PtCo2Ge2 (space group P4/mbm, No. 127); DFT-PBEsol; DOS within ~0.2 eV of E_F: 0.646 states/eV per atom
CoRh4 (space group I4/m, No. 87), constrained to the IrRh4 lattice; SCAN; DOS within ~0.2 eV of E_F: 1.265 states/eV per atom; spin polarization ratio near the Fermi energy: -3.35 %; maximum spin magnetic moment on a single atom: 2.264 μB
Pb3Ge3Si2 (space group R3m), on the lattice of Sn3Ge3Si2; DFT-PBEsol; DOS within ~0.2 eV of E_F: 0.265 states/eV per atom
FeNi (space group P4/mmm, No. 123), constrained to the FePt lattice; TPSS; DOS within ~0.2 eV of E_F: 0.848 states/eV per atom; Fermi-surface average of v_F: 4.107 10⁵ m/s; spin polarization ratio near the Fermi energy: -60.46 %; maximum spin magnetic moment on a single atom: 3.056 μB [experiment: unstrained Fe0.5Ni0.5 (alloy, Fm-3m): ordered moment 2.6 μB (for Fe, neutron diffraction and magnetometry)]
Mn6NiAl (space group Pm-3, No. 200); r²SCAN+rVV10; DOS within ~0.2 eV of E_F: 0.603 states/eV per atom; spin polarization ratio near the Fermi energy: -41.08 %; maximum spin magnetic moment on a single atom: 3.648 μB
Hf2NbSe2Te4 (space group P3m1), +4.5% biaxial strain in the (0001) plane, other dimensions held; HSE06+D3(BJ); DOS within ~0.2 eV of E_F: 0.220 states/eV per atom
Mo2WCo3AlGe2 (space group Pm); optPBE-vdW; DOS within ~0.2 eV of E_F: 1.035 states/eV per atom
PdSn4 (space group Ccce, No. 68); MS1 (remark: doubtful); DOS within ~0.2 eV of E_F: 0.397 states/eV per atom
Ta4Pt5Pd (space group P4/mmm, No. 123), ε = +4.5% along [100], all other strain components zero; hybrid DFT (HSE06); DOS within ~0.2 eV of E_F: 0.561 states/eV per atom; uniaxial stress (tension positive): 15.73 GPa
Ti3HfCN3 (space group P4/mmm); OFR2; DOS within ~0.2 eV of E_F: 0.388 states/eV per atom
Pd3IrGe4 (space group C2/m, No. 12); HSE12s; DOS within ~0.2 eV of E_F: 0.262 states/eV per atom
V6O (space group P-31m, No. 162), constrained to the Fe6O lattice; LDA+U; DOS within ~0.2 eV of E_F: 1.317 states/eV per atom
MoSeTe (space group C2/m); rVV10; DOS within ~0.2 eV of E_F: 0.443 states/eV per atom; shear modulus (VRH average): 18.00 GPa; isotropic Young's modulus in the Voigt–Reuss–Hill (VRH) scheme: 47.08 GPa; Poisson's ratio (Hill): 0.308; longitudinal sound velocity v_l (polycrystalline): 3.062 km s⁻¹; transverse wave speed c_T in a polycrystalline solid: 1.613 km s⁻¹
CaNiCoC2 (space group I-4m2, No. 119); DFT (r2SCAN); DOS within ~0.2 eV of E_F: 0.628 states/eV per atom; shear modulus (VRH average): 49.74 GPa; isotropic Young's modulus in the Voigt–Reuss–Hill (VRH) scheme: 133.4 GPa; C11: 296.4 GPa; C12: 78.52 GPa; C13: 79.27 GPa
Cr5Co (space group Cmmm); WC (remark: doubtful); DOS within ~0.2 eV of E_F: 0.682 states/eV per atom; spin polarization ratio near the Fermi energy: 49.99 %; maximum spin magnetic moment on a single atom: 1.213 μB
WO2 (space group C2/c, No. 15); rev-vdW-DF2; DOS within ~0.2 eV of E_F: 0.360 states/eV per atom